DFT results

Q: What does RPBE on rescaled PBEsol geometries give for a large two-dimensional adatom island on the (111) face of nickel disilicide (NiSi2) (fluorite structure, unreconstructed, 0 K Wulff shape from the A step (close-packed, square microfacet), the B step (close-packed, triangular microfacet) and the open step along [11-2]) (remark: the same calculation in r2SCAN+rVV10 missed its lab check; not converged with the slab's thickness or the k-mesh)?
A: The ratio of maximum to minimum island width is 1.15, the proportion of the island's total edge length formed by A-type steps is 0.0 %, the island perimeter fraction L_B/L_total of B steps is 100 % and the total length of open steps running along [11-2], normalised to the island perimeter is 0.0 %.